[v2-sregTM] tetragonal Ru5Ti4Ge (P4/mmm, #123) (remark: doubtful): density of states within about 0.2 eV of the Fermi level = 0.218 states/eV per atom
[DFT-PBEsol] rhombohedral HgMnTe2(11-20) surface (R-3m, #166), 5.7 Å film: density of states within about 0.2 eV of the Fermi level = 0.490 states/eV per atom, spin polarisation near the Fermi level = 23.89 %, largest spin moment on one atom = 3.547 μB
[BLYP+SOC] monoclinic RuTl2Cl2Br4(001) surface (C2/m, #12), 5.8 Å film: density of states within about 0.2 eV of the Fermi level = 0.593 states/eV per atom, largest spin moment on one atom = 1.347 μB, largest orbital moment on one atom, in size = 0.199 μB
[DFT-PBEsol] hexagonal Ga4Sc3Ge2(10-10) surface (P-62m, #189), 5.9 Å film: density of states within about 0.2 eV of the Fermi level = 0.501 states/eV per atom
[BLYP] orthorhombic CrMo3C4 (Imm2, #44): density of states within about 0.2 eV of the Fermi level = 0.265 states/eV per atom
[GAM] monoclinic Ti2Se3(010) surface (P2_1/m, #11), 3.5 Å film: density of states within about 0.2 eV of the Fermi level = 1.017 states/eV per atom
[MS0] hexagonal AgBaSi(11-20) surface (P6_3/mmc, #194), 10.9 Å film: density of states within about 0.2 eV of the Fermi level = 0.766 states/eV per atom
[DFT-PBEsol] trigonal In3PAs2(10-10) surface (P-3m1, #164), 3.4 Å film (remark: doubtful): density of states within about 0.2 eV of the Fermi level = 0.455 states/eV per atom